Relaxed structures from a DFT study of interstitial O near the interface of monoclinic HfO2(001) on amorphous SiO2

They can include metastable forms and reference structures, such as a clean host or a free molecule. Learned potentials proposed many of the starting structures, and made any amorphous part.

A periodic cell (Hf50O179Si39, charge -2), relaxed in r2SCAN:
268
Lattice="11.4649 0 0 0.1224 11.5557 0 0 0 26.6217" pbc="T T T"
O 0.51 4.1 0.042
O 10.465 1.865 0.092
O 2.854 8.653 0.09
O 7.912 8.858 0.098
O 3.422 11.33 0.067
O 1.138 6.744 0.191
O 6.135 4.172 0.276
O 2.748 2.308 0.491
O 9.637 5.317 0.527
O 0.563 9.334 0.501
O 7.428 0.276 0.609
Hf 5.653 11.429 0.692
O 5.419 7.023 0.773
Hf 3.505 6.794 0.984
Hf 9.969 9.045 0.975
Hf 0.753 2.256 1.218
Hf 7.736 4.518 1.226
Hf 9.098 0.816 1.4
Hf 4.714 3.208 1.374
Hf 2.392 10.121 1.549
Hf 0.117 5.602 1.587
O 3.592 4.899 1.727
Hf 6.8 8.005 1.673
O 1.171 0.337 1.751
O 8.298 2.72 1.786
O 5.836 9.748 1.865
O 10.615 7.38 1.977
O 5.462 1.464 2.337
O 7.736 6.19 2.443
O 10.114 10.717 2.38
O 0.903 3.795 2.532
O 3.284 8.385 2.56
O 10.795 1.774 2.722
O 8.597 8.701 2.69
O 3.854 10.999 2.749
O 6.282 4.045 2.802
O 1.694 6.304 2.78
O 3.55 2.883 3.222
O 10.324 5.149 3.223
O 8.134 0.599 3.272
O 1.241 9.77 3.261
O 5.896 7.621 3.497
Hf 0.202 0.04 3.651
Hf 7.14 2.335 3.693
Hf 2.614 4.644 3.694
Hf 9.481 7.009 3.701
Hf 4.833 9.387 3.748
Hf 3.97 1.081 4.03
Hf 1.772 7.962 4.133
Hf 8.655 10.332 4.093
Hf 10.85 3.384 4.161
Hf 6.312 5.714 4.175
O 1.931 0.831 4.371
O 4.314 5.43 4.436
O 6.643 10.089 4.423
O 8.848 3.072 4.493
O 11.223 7.593 4.528
O 5.868 1.354 5.018
O 10.544 10.586 5.019
O 1.311 3.669 5.082
O 8.222 5.967 5.097
O 3.653 8.284 5.144
O 11.146 1.504 5.309
O 8.935 8.431 5.308
O 4.367 10.766 5.326
O 6.602 3.819 5.373
O 2.061 6.114 5.38
O 3.599 2.062 5.898
O 10.496 4.421 5.939
O 1.366 8.994 5.905
O 8.277 11.326 5.916
O 5.947 6.603 6.035
Hf 1.589 1.769 6.277
Hf 10.835 8.673 6.314
Hf 6.27 11.001 6.301
Hf 8.473 4.099 6.366
Hf 3.92 6.387 6.374
Hf 9.895 0.464 6.722
Hf 5.323 2.783 6.732
Hf 0.775 5.101 6.786
Hf 7.693 7.386 6.776
Hf 3.11 9.681 6.751
O 6.688 9.151 7.041
O 2.125 11.466 6.984
O 8.988 2.295 7.128
O 4.357 4.557 7.097
O 11.334 6.91 7.197
O 6.228 1.078 7.649
O 10.893 10.317 7.603
O 1.661 3.379 7.681
O 4.009 7.975 7.743
O 8.586 5.696 7.753
O 0.105 1.335 7.904
O 9.337 8.257 7.911
O 4.782 10.561 7.912
O 7.021 3.667 7.995
O 2.445 5.935 8.006
O 8.854 0.152 8.52
O 4.311 2.479 8.544
O 2.032 9.344 8.509
O 11.154 4.745 8.583
O 6.682 7.085 8.649
Hf 7.91 1.928 8.934
Hf 5.657 8.85 8.936
Hf 1.11 11.162 8.856
Hf 3.337 4.251 8.977
Hf 10.239 6.595 9.024
Hf 4.737 0.641 9.327
Hf 0.183 2.941 9.342
Hf 9.379 9.847 9.346
Hf 7.104 5.281 9.485
Hf 2.499 7.564 9.478
O 2.721 0.349 9.596
O 7.381 9.588 9.666
O 5.104 4.938 9.807
O 9.658 2.433 9.911
O 0.545 7.093 9.906
O 11.262 10.227 10.153
O 6.649 0.906 10.254
O 2.03 3.236 10.27
O 9.021 5.446 10.397
O 4.468 7.78 10.37
O 0.492 1.086 10.463
O 9.743 8.055 10.473
O 5.133 10.267 10.5
O 7.374 3.355 10.563
O 2.859 5.639 10.62
O 4.368 1.619 11.098
O 2.126 8.746 11.109
O 11.252 3.887 11.217
O 8.97 10.909 11.176
Hf 2.326 1.224 11.537
O 6.734 6.108 11.468
Hf 9.216 3.728 11.552
Hf 4.738 5.916 11.634
Hf 11.543 8.36 11.645
Hf 7.034 10.412 11.62
Hf 10.589 0.228 11.715
Hf 6.196 2.193 11.912
Hf 3.882 9.415 11.919
Hf 1.517 4.583 12.037
O 2.96 11.078 12.187
O 7.53 8.717 12.374
O 5.078 3.948 12.479
O 1.326 6.726 12.595
Hf 8.531 7.043 12.578
O 11.334 10.159 12.633
O 9.547 1.661 12.765
O 2.611 2.896 12.774
O 6.725 0.507 12.913
O 3.935 7.58 12.941
O 10.313 7.665 12.986
O 0.7 0.732 13.053
O 7.717 3.15 13.146
O 9.624 5.056 13.095
O 5.366 10.249 13.127
O 3.252 5.29 13.254
Si 4.014 3.227 13.532
O 4.9 1.795 13.614
Si 2.638 6.773 13.561
O 0.608 4.388 13.775
Si 5.279 0.116 14.018
O 1.655 9.49 14.029
Si 8.769 2.304 14.088
Si 0.7 10.938 14.052
Si 10.601 4.566 14.342
O 8.056 6.805 14.486
O 3.921 11.449 14.725
O 9.91 3.18 14.811
O 10.709 10.749 14.882
O 3.83 3.572 15.072
O 2.335 7.215 15.086
O 1.357 0.031 15.421
O 6.109 0.085 15.433
O 8.097 1.613 15.378
Si 1.791 8.707 15.456
O 10.708 5.396 15.724
O 9.146 8.827 15.85
Si 8.259 7.473 15.919
Si 2.938 11.145 15.925
O 0.33 8.69 16.143
Si 10.495 9.68 16.058
Si 6.786 1.267 16.264
O 2.868 9.546 16.327
O 5.861 2.606 16.483
Si 4.518 3.519 16.512
O 6.792 7.794 16.499
O 4.779 5.075 16.88
O 8.902 6.528 17.099
Si 10.288 5.727 17.235
O 3.271 0.344 17.288
O 3.403 2.967 17.546
O 10.374 10.453 17.475
O 4.541 7.638 17.689
O 7.13 0.718 17.759
Si 6.037 8.272 17.815
O 11.479 6.63 17.863
O 6.235 9.86 17.912
Si 4.16 6.085 17.978
O 2.567 5.936 18.138
Si 2.999 1.582 18.261
O 10.127 4.508 18.335
O 1.452 1.599 18.728
Si 7.036 10.995 18.738
Si 1.208 6.343 18.9
Si 10.114 10.555 19.045
O 6.615 7.681 19.231
O 8.504 10.559 19.307
O 4.905 5.657 19.356
O 3.972 1.467 19.538
O 10.705 0.335 19.614
Si 10.777 4.315 19.827
O 1.475 7.675 19.758
O 10.83 9.317 19.833
Si 0.401 1.405 19.94
O 0.707 5.147 19.878
O 6.051 11.271 19.999
Si 6.112 6.424 20.098
O 11.09 2.787 20.19
O 7.367 5.447 20.351
Si 0.78 8.906 20.508
O 1.865 10.12 20.491
Si 4.841 0.71 20.648
O 9.793 4.838 21.011
O 1.246 0.977 21.278
O 5.778 1.784 21.401
O 5.484 6.848 21.545
Si 8.308 5.004 21.586
Si 2.257 11.214 21.636
O 3.859 11.521 21.611
O 5.181 4.226 22.001
O 0.52 8.508 22.063
O 7.707 3.587 22.165
Si 6.193 3.007 22.339
Si 5.012 5.722 22.604
O 8.265 6.179 22.73
O 3.517 5.874 23.128
O 1.768 10.579 23.069
Si 0.746 9.339 23.426
O 5.993 2.433 23.85
O 5.971 5.819 23.905
Si 7.359 6.605 24.023
O 10.784 9.852 23.962
O 10.079 0.728 24.321
O 7.074 8.171 24.26
O 11.211 3.001 24.403
O 1.675 4.701 24.35
O 8.264 10.405 24.476
O 3.479 1.437 24.569
Si 3.185 5.193 24.573
O 1.31 8.383 24.596
O 10.672 5.514 24.748
Si 9.783 10.785 24.798
Si 4.762 2.428 24.877
O 4.109 3.895 24.902
Si 0.301 4.376 25.059
Si 11.058 1.628 25.196
O 8.113 6.04 25.348
Si 7.244 9.43 25.291
O 1.088 1.064 25.643
O 3.421 6.221 25.735
O 5.919 10.229 25.701
Si 9.668 6.237 25.785
Si 2.718 1.097 25.965
O 10.112 7.752 25.984
Si 1.354 8.228 26.198
O 5.185 1.842 26.344
O 9.946 10.791 26.412

A periodic cell (Hf50O179Si39, charge -1, net moment 1 μB), relaxed in r2SCAN:
268
Lattice="11.4649 0 0 0.1224 11.5557 0 0 0 26.6217" pbc="T T T"
O 0.505 4.057 0.024
O 10.474 1.806 0.07
O 2.861 8.62 0.068
O 7.915 8.838 0.1
O 3.432 11.294 0.067
O 1.149 6.703 0.175
O 6.113 4.143 0.271
O 2.748 2.27 0.478
O 9.633 5.267 0.53
O 0.568 9.283 0.487
O 7.437 0.237 0.598
O 5.433 6.994 0.74
Hf 5.658 11.398 0.684
Hf 3.523 6.761 0.939
Hf 9.971 9.005 0.958
Hf 0.755 2.213 1.2
Hf 7.721 4.483 1.212
Hf 9.1 0.782 1.388
Hf 4.699 3.174 1.37
Hf 2.386 10.078 1.535
Hf 0.112 5.563 1.568
O 1.167 0.294 1.745
O 3.579 4.874 1.714
Hf 6.798 7.977 1.666
O 8.288 2.683 1.778
O 5.827 9.715 1.862
O 10.607 7.338 1.97
O 5.452 1.426 2.338
O 7.723 6.151 2.435
O 10.106 10.678 2.366
O 0.889 3.756 2.51
O 3.271 8.338 2.543
O 10.79 1.732 2.714
O 8.592 8.661 2.693
O 6.269 4.005 2.794
O 1.662 6.262 2.789
O 3.835 10.953 2.757
O 3.526 2.839 3.207
O 10.311 5.106 3.215
O 8.123 0.555 3.264
O 1.227 9.724 3.251
O 5.874 7.576 3.48
Hf 0.313 11.547 3.639
Hf 7.119 2.287 3.677
Hf 2.594 4.604 3.678
Hf 9.47 6.963 3.69
Hf 4.814 9.343 3.741
Hf 3.947 1.039 4.021
Hf 10.833 3.341 4.138
Hf 1.754 7.918 4.117
Hf 8.642 10.293 4.086
Hf 6.293 5.674 4.158
O 1.91 0.779 4.376
O 4.296 5.383 4.434
O 6.631 10.038 4.428
O 8.83 3.015 4.493
O 11.203 7.553 4.53
O 5.846 1.307 5.013
O 10.529 10.542 5.02
O 1.281 3.626 5.053
O 8.201 5.923 5.09
O 3.624 8.242 5.134
O 11.125 1.462 5.318
O 8.918 8.386 5.321
O 4.349 10.715 5.332
O 6.581 3.775 5.365
O 2.042 6.064 5.379
O 3.571 2.019 5.883
O 10.467 4.378 5.929
O 1.339 8.949 5.909
O 8.265 11.29 5.921
O 5.927 6.571 6.021
Hf 1.567 1.72 6.277
Hf 8.452 4.049 6.341
Hf 10.813 8.628 6.308
Hf 6.254 10.96 6.293
Hf 3.9 6.33 6.368
Hf 9.881 0.434 6.715
Hf 5.295 2.733 6.717
Hf 3.083 9.63 6.744
Hf 0.751 5.047 6.751
Hf 7.665 7.341 6.764
O 2.1 11.417 7.007
O 4.325 4.51 7.102
O 6.687 9.118 7.066
O 8.98 2.261 7.153
O 11.292 6.853 7.187
O 6.199 1.026 7.646
O 1.614 3.355 7.625
O 10.851 10.276 7.619
O 8.546 5.642 7.749
O 3.985 7.927 7.733
O 0.084 1.276 7.938
O 9.322 8.204 7.95
O 4.759 10.503 7.914
O 6.987 3.608 7.983
O 2.395 5.901 8.009
O 8.834 0.129 8.539
O 4.271 2.412 8.509
O 2.002 9.276 8.525
O 11.135 4.699 8.603
O 6.628 7.027 8.621
Hf 5.622 8.794 8.923
Hf 1.077 11.095 8.871
Hf 7.936 1.93 8.963
Hf 3.241 4.167 8.976
Hf 10.211 6.506 8.982
Hf 4.706 0.598 9.28
Hf 9.366 9.841 9.317
Hf 0.144 2.882 9.385
Hf 7.02 5.191 9.438
Hf 2.433 7.484 9.462
O 2.713 0.225 9.615
O 7.369 9.508 9.707
O 5.021 4.829 9.818
O 0.454 7.085 9.914
O 9.59 2.538 9.965
O 2.063 2.961 10.107
O 11.245 10.078 10.178
O 6.616 0.863 10.258
O 8.965 5.451 10.421
O 4.354 7.756 10.358
O 0.43 0.928 10.515
O 5.128 10.224 10.496
O 7.29 3.373 10.573
O 2.762 5.591 10.63
O 9.61 7.99 10.563
O 4.343 1.607 11.065
O 8.961 10.904 11.135
O 2.042 8.682 11.19
O 11.372 3.694 11.29
O 6.548 6.23 11.281
Hf 2.295 1.245 11.46
Hf 4.546 5.861 11.58
Hf 7.026 10.458 11.584
Hf 11.507 8.196 11.711
Hf 6.159 2.225 11.799
Hf 9.33 3.808 11.793
Hf 10.756 11.495 11.831
Hf 8.311 7.1 11.946
Hf 3.813 9.435 11.868
O 2.965 11.106 12.235
O 7.413 8.759 12.427
O 4.998 3.872 12.512
Hf 1.156 4.595 12.705
O 11.022 9.795 12.714
O 2.518 2.875 12.801
O 7.191 0.623 12.887
O 9.689 1.522 12.866
O 1.251 6.775 12.852
O 10.208 7.08 12.942
O 8.45 5.344 13.034
O 3.912 7.678 12.991
O 0.72 0.654 13.133
O 7.717 2.998 13.063
O 5.402 10.494 13.063
O 10.636 4.627 13.314
O 3.2 5.373 13.348
Si 3.959 3.083 13.519
O 4.787 1.598 13.585
Si 8.286 1.602 13.651
Si 2.667 6.875 13.682
Si 9.7 5.856 14.077
Si 5.019 0.05 14.208
O 1.6 9.844 14.314
Si 0.853 11.326 14.469
O 1.147 4.331 14.645
O 8.607 6.992 14.752
O 3.889 11.082 15.043
O 3.824 3.431 15.056
O 10.803 11.062 15.053
O 2.35 7.456 15.165
O 8.199 1.61 15.279
O 6.109 0.216 15.386
O 10.235 5.336 15.606
Si 1.634 8.843 15.601
O 1.518 0.453 15.739
O 8.983 9.303 15.986
Si 8.488 7.756 16.14
O 11.553 8.716 16.07
Si 6.867 1.367 16.211
Si 10.454 9.93 16.159
Si 2.916 11.177 16.309
O 5.979 2.729 16.392
Si 4.579 3.566 16.459
O 6.952 7.734 16.602
O 4.757 5.157 16.692
O 2.485 9.657 16.731
Si 10.384 5.799 17.147
O 9.33 7.027 17.332
O 0.41 6.36 17.456
O 3.478 0.372 17.553
O 3.558 3.009 17.578
O 10.556 10.63 17.6
O 7.187 0.805 17.695
O 4.658 7.697 17.662
O 6.366 9.91 17.842
Si 4.325 6.121 17.919
Si 6.15 8.32 17.858
O 10.136 4.683 18.349
O 2.792 5.963 18.324
Si 3.13 1.703 18.412
Si 7.077 11.091 18.691
O 1.561 1.669 18.782
Si 1.321 6.389 18.782
O 5.238 5.6 19.148
Si 10.16 10.722 19.15
O 6.673 7.797 19.316
O 8.54 10.723 19.307
O 1.359 7.843 19.476
O 10.74 0.504 19.712
O 4.05 1.71 19.726
Si 10.828 4.458 19.825
O 0.715 5.348 19.861
O 6.013 11.347 19.881
Si 0.49 1.527 19.997
O 10.799 9.473 19.963
Si 6.234 6.446 20.083
O 11.233 2.944 20.166
O 7.508 5.529 20.396
Si 0.797 8.974 20.458
O 1.888 10.189 20.461
Si 4.907 0.763 20.706
O 9.881 4.889 21.071
O 1.324 1.047 21.323
O 5.95 1.689 21.511
O 5.434 6.772 21.463
Si 8.397 5.042 21.649
Si 2.297 11.243 21.641
O 3.908 11.524 21.605
O 5.234 4.15 21.952
O 0.651 8.464 21.998
O 7.779 3.621 22.202
Si 6.285 2.992 22.383
Si 5.018 5.646 22.546
O 8.324 6.203 22.798
O 1.793 10.567 23.049
O 3.523 5.78 23.075
Si 0.787 9.3 23.38
O 5.983 5.771 23.841
O 6.049 2.471 23.907
O 10.802 9.791 23.883
Si 7.347 6.577 24.053
O 10.11 0.663 24.29
O 1.655 4.7 24.336
O 7.031 8.133 24.29
O 11.228 2.947 24.385
O 8.286 10.34 24.448
Si 3.179 5.157 24.542
O 3.517 1.395 24.562
O 1.325 8.352 24.571
O 10.631 5.446 24.739
Si 9.812 10.715 24.755
Si 4.781 2.41 24.888
O 4.085 3.857 24.904
Si 0.289 4.332 25.042
Si 11.075 1.571 25.174
Si 7.25 9.406 25.289
O 8.073 5.999 25.392
O 1.107 1.017 25.625
O 3.436 6.207 25.683
O 5.931 10.219 25.689
Si 9.647 6.184 25.785
Si 2.736 1.058 25.951
O 10.102 7.698 25.974
Si 1.363 8.188 26.175
O 5.189 1.812 26.356
O 9.97 10.724 26.371

A periodic cell (Hf50O179Si39, charge -1, net moment 1 μB), relaxed in r2SCAN:
268
Lattice="11.4649 0 0 0.1224 11.5557 0 0 0 26.6217" pbc="T T T"
O 0.523 4.071 0.048
O 10.491 1.819 0.096
O 2.874 8.636 0.084
O 7.932 8.836 0.109
O 3.449 11.313 0.081
O 1.158 6.726 0.187
O 6.155 4.16 0.299
O 2.774 2.289 0.506
O 9.644 5.291 0.524
O 0.584 9.305 0.507
O 7.451 0.24 0.625
Hf 5.671 11.402 0.707
O 5.444 7.011 0.757
Hf 3.534 6.777 0.963
Hf 9.99 9.014 0.976
Hf 0.776 2.226 1.222
Hf 7.761 4.485 1.242
Hf 9.12 0.782 1.405
Hf 4.732 3.19 1.393
Hf 2.406 10.094 1.549
Hf 0.132 5.578 1.583
O 3.612 4.889 1.741
Hf 6.82 7.978 1.679
O 1.19 0.308 1.765
O 8.313 2.681 1.802
O 5.856 9.719 1.883
O 10.627 7.348 1.989
O 5.478 1.439 2.361
O 10.131 10.684 2.387
O 0.916 3.767 2.537
O 7.747 6.16 2.453
O 3.293 8.353 2.56
O 10.814 1.741 2.735
O 8.614 8.666 2.716
O 6.299 4.012 2.821
O 1.689 6.273 2.8
O 3.867 10.968 2.76
O 3.555 2.853 3.231
O 10.33 5.112 3.223
O 8.15 0.558 3.288
O 1.254 9.737 3.27
O 5.895 7.579 3.497
Hf 0.216 0.003 3.66
Hf 7.149 2.291 3.698
Hf 2.621 4.615 3.699
Hf 9.494 6.969 3.711
Hf 4.841 9.351 3.75
Hf 3.977 1.05 4.036
Hf 1.777 7.929 4.132
Hf 8.67 10.296 4.104
Hf 10.862 3.35 4.159
Hf 6.32 5.682 4.178
O 1.941 0.791 4.395
O 6.655 10.042 4.443
O 8.859 3.031 4.504
O 4.324 5.385 4.463
O 11.231 7.555 4.548
O 5.874 1.312 5.034
O 10.553 10.553 5.036
O 1.318 3.633 5.092
O 8.225 5.927 5.104
O 3.654 8.248 5.151
O 11.156 1.469 5.335
O 4.372 10.728 5.335
O 6.61 3.777 5.392
O 2.07 6.076 5.401
O 8.952 8.386 5.358
O 3.605 2.033 5.909
O 10.502 4.38 5.947
O 1.365 8.96 5.917
O 8.285 11.284 5.939
O 5.955 6.572 6.047
Hf 1.596 1.735 6.295
Hf 10.85 8.611 6.344
Hf 6.277 10.958 6.305
Hf 8.485 4.049 6.363
Hf 3.928 6.347 6.382
Hf 9.906 0.42 6.725
Hf 5.331 2.74 6.735
Hf 3.108 9.65 6.746
Hf 0.781 5.055 6.789
Hf 7.7 7.337 6.787
O 2.127 11.435 7.02
O 8.986 2.242 7.144
O 4.372 4.525 7.134
O 6.689 9.101 7.06
O 11.326 6.849 7.217
O 10.883 10.269 7.63
O 6.218 1.036 7.66
O 1.665 3.343 7.702
O 8.581 5.646 7.747
O 4 7.945 7.755
O 0.104 1.293 7.948
O 4.777 10.517 7.915
O 7.03 3.611 8.018
O 2.448 5.906 8.037
O 9.35 8.18 8.008
O 8.865 0.105 8.544
O 4.289 2.43 8.544
O 2.016 9.301 8.509
O 11.16 4.693 8.591
O 6.678 7.026 8.674
Hf 5.665 8.793 8.931
Hf 1.087 11.118 8.882
Hf 7.948 1.895 8.956
Hf 3.33 4.203 8.984
Hf 10.217 6.488 9.065
Hf 4.717 0.595 9.289
Hf 9.38 9.814 9.35
Hf 0.155 2.898 9.39
Hf 7.13 5.198 9.48
Hf 2.483 7.552 9.462
O 2.708 0.28 9.636
O 7.373 9.582 9.642
O 9.653 2.467 9.913
O 5.098 4.868 9.869
O 0.521 7.064 9.918
O 11.274 10.108 10.182
O 6.61 0.851 10.255
O 2.032 3.169 10.299
O 9.004 5.352 10.351
O 4.427 7.731 10.383
O 0.458 0.98 10.546
O 5.113 10.235 10.482
O 7.352 3.299 10.601
O 2.843 5.599 10.64
O 9.659 7.942 10.692
O 4.335 1.6 11.083
O 2.105 8.793 11.114
O 8.968 10.848 11.142
O 11.289 3.955 11.245
Hf 2.313 1.208 11.521
O 6.711 6.136 11.458
Hf 4.734 5.92 11.628
Hf 7.019 10.462 11.567
Hf 0.099 8.148 11.733
Hf 6.154 2.192 11.823
Hf 9.293 3.609 11.758
Hf 10.769 11.433 11.829
Hf 3.861 9.44 11.891
Hf 1.579 4.614 12.042
Hf 8.43 7.095 12.347
O 7.307 8.732 12.275
O 2.984 11.108 12.294
O 5.034 3.844 12.518
O 1.51 6.851 12.578
O 9.562 1.383 12.743
O 10.993 9.733 12.729
O 2.544 2.894 12.843
O 7.132 0.59 12.911
O 8.906 5.183 12.987
O 10.494 6.88 13.03
O 4.026 7.709 13.022
O 0.706 0.655 13.13
O 7.65 2.958 13.124
O 5.392 10.489 13.077
O 3.327 5.387 13.309
O 4.753 1.583 13.628
Si 3.995 3.098 13.554
Si 2.742 6.877 13.619
Si 8.251 1.557 13.668
O 10.324 3.578 13.687
O 0.55 4.9 13.705
Si 10.396 5.292 13.883
Si 5.006 0.028 14.236
O 1.587 9.862 14.285
O 8.167 7.228 14.351
Si 0.845 11.34 14.476
O 10.793 11.097 15.044
O 3.862 3.494 15.075
O 2.284 7.431 15.077
O 3.894 11.014 15.076
O 8.209 1.535 15.297
O 6.086 0.201 15.419
O 10.255 5.404 15.514
Si 1.569 8.818 15.536
O 1.531 0.453 15.735
O 8.898 9.333 15.74
Si 8.264 7.82 15.811
O 11.474 8.697 15.944
Si 10.366 9.896 16.054
Si 6.874 1.335 16.236
Si 2.89 11.119 16.316
O 6.006 2.714 16.409
O 6.78 7.859 16.444
Si 4.612 3.558 16.488
O 2.398 9.607 16.705
O 4.796 5.136 16.781
Si 10.245 5.907 17.03
O 9.098 7.046 17.006
O 3.552 2.955 17.542
O 0.211 6.546 17.472
O 10.404 10.492 17.545
O 3.432 0.302 17.582
O 7.169 0.777 17.726
O 4.571 7.695 17.66
Si 6.074 8.315 17.799
Si 4.215 6.129 17.925
O 6.282 9.905 17.894
O 2.638 5.971 18.126
O 9.997 4.778 18.23
Si 3.092 1.67 18.388
O 1.515 1.677 18.72
Si 1.214 6.413 18.721
Si 7.026 11.07 18.729
Si 10.095 10.647 19.106
O 6.642 7.706 19.209
O 4.985 5.651 19.265
O 8.483 10.672 19.341
O 1.358 7.796 19.535
O 10.706 0.441 19.596
O 3.994 1.71 19.713
Si 10.712 4.457 19.679
O 0.635 5.291 19.731
Si 0.401 1.52 19.893
O 10.764 9.42 19.934
O 5.972 11.362 19.922
O 11.075 2.915 19.971
Si 6.138 6.436 20.068
O 7.382 5.46 20.34
Si 0.761 8.957 20.466
O 1.828 10.191 20.451
Si 4.841 0.78 20.715
O 9.8 4.888 20.951
O 1.218 1.069 21.247
O 5.862 1.719 21.529
O 5.457 6.825 21.498
O 3.696 0.004 21.6
Si 8.332 5.031 21.573
Si 2.207 11.28 21.609
O 5.222 4.193 21.991
O 0.612 8.479 22.016
O 7.758 3.61 22.171
Si 6.257 3.01 22.39
Si 5.025 5.696 22.575
O 8.289 6.208 22.712
O 1.708 10.624 23.03
O 3.531 5.823 23.11
Si 0.753 9.327 23.39
O 6.068 2.486 23.919
O 5.992 5.819 23.867
O 10.763 9.785 23.908
Si 7.377 6.605 24.011
O 10.135 0.676 24.313
O 7.083 8.165 24.268
O 11.226 2.968 24.411
O 1.696 4.667 24.359
O 8.274 10.397 24.487
O 3.536 1.427 24.586
Si 3.204 5.17 24.569
O 1.333 8.403 24.583
O 10.692 5.485 24.749
Si 9.808 10.739 24.783
Si 4.809 2.43 24.911
O 4.131 3.886 24.937
Si 0.317 4.344 25.062
Si 11.09 1.59 25.198
O 8.13 6.022 25.327
Si 7.261 9.417 25.303
O 1.128 1.05 25.651
O 3.437 6.22 25.713
O 5.934 10.21 25.719
Si 9.68 6.21 25.778
Si 2.758 1.084 25.973
O 10.132 7.722 25.989
Si 1.375 8.211 26.185
O 5.216 1.828 26.378
O 9.978 10.743 26.399
